DFT results

Formula & Symmetry & Case & Theory & Remark & Electron affinity χ [eV] & measured \\
\hline
HfSnS4 & - & (110) film, about 8 Å thick ({100} on the underlying cubic axes) & HSE06@PBE & - & 4.94 & - \\
In₂AlP₃ & No. 156 & (112̄0) surface, 8.1-Å-thick slab & DFT-PBE & - & 4.01 & - \\
NiSnBr₆ & No. 146 & two-dimensional crystal, 2L & PW91 & - & 5.23 & - \\
BiSbTe3 & C2/m & sheet, 2 layers & vdW-DF-cx & - & 4.48 & - \\
monoclinic ZrO₂ & - & (0 0 1) surface, 10.4-Å-thick slab & HSE06@PBE & - & 2.78 & ZrO2 (phase not stated): electron affinity 2.07 eV \\
Bi₃SbSe₂Te₄ & - & two-dimensional crystal & DFT-PBEsol & doubtful & 4.82 & - \\
ordered SnS₀.₅Se₀.₅ & No. 31 & (1 0 0) surface, 4.1-Å-thick slab & DFT-PBE & - & 4.03 & - \\
PbSbAsO₆ & No. 149 & (112̄0) surface, 10.4-Å-thick slab & DFT-PBE & - & 4.75 & - \\